Compound, Space group, Case, Theory, Result, measured
hexagonal B2NP, P-6m2, -, rev-vdW-DF2, volumetric mass density 2.253 g cm⁻³; mean NN distance 1.686 Å; a-axis lattice constant 2.920 Å; length of lattice vector c 6.649 Å; mean distance d_avg of the 3 nearest atoms from the P site 1.686 Å, -
cubic Zr3Ag, Pm-3m, under biaxial strain of -1.5% in the (001) plane, GGA-PBEsol, volumetric mass density 7.808 g cm⁻³; mean NN distance 3.026 Å; shortest Ag–X distance (X in the first shell) 3.026 Å; distance from Ag to its farthest first-shell neighbor 3.080 Å; relative change in the (001) interplanar spacing 2.006 %, -
geversite (PtSb2), -, -, GGA-PBEsol, volumetric mass density 10.80 g cm⁻³; mean NN distance 2.678 Å; a-axis lattice constant 6.462 Å; mean distance d_avg of the 4 nearest atoms from the Sb site 2.711 Å, "density = 10.964 g/cm³ (300 K), a = 6.43 Å (300 K)"
rhombohedral Hg2PBr, R3m, -, GGA-PBEsol, volumetric mass density 7.269 g cm⁻³; mean NN distance 2.556 Å; a-axis lattice constant 4.300 Å; length of lattice vector c 21.92 Å; mean distance d_avg of the 4 nearest atoms from the Br site 2.969 Å, -
Mn5Si3-type Zr5Si3, P63/mcm, -, GGA-PBEsol, volumetric mass density 5.976 g cm⁻³; mean NN distance 2.727 Å; a-axis lattice constant 7.932 Å; length of lattice vector c 5.511 Å; first-shell ⟨d⟩ at the Zr site 3.096 Å, "density = 6.01 g/cm³ (impurity-stabilised (C, N, B or O)), a = 7.87, c = 5.547 Å (Mn5Si3 type)"
trigonal Mg3SSe2, P3m1, -, GGA-PBE, volumetric mass density 2.846 g cm⁻³; mean NN distance 2.526 Å; a-axis lattice constant 4.164 Å; length of lattice vector c 10.22 Å; mean distance d_avg of the 4 nearest atoms from the Mg site 2.552 Å, -
tetragonal CuAlO2, P4mm, -, GGA-PBEsol, volumetric mass density 4.870 g cm⁻³; mean NN distance 1.926 Å; a-axis lattice constant 3.606 Å; length of lattice vector c 3.212 Å; mean distance d_avg of the 4 nearest atoms from the Al site 1.805 Å, "CuAlO2 (rhombohedral, R-3m): density = 5.104 g/cm³ (X-ray)"
cubic InGe2TaO6, Fm-3m, -, LDA, volumetric mass density 6.933 g cm⁻³; mean NN distance 2.135 Å; a-axis lattice constant 8.013 Å; mean distance d_avg of the 6 nearest atoms from the In site 2.061 Å, -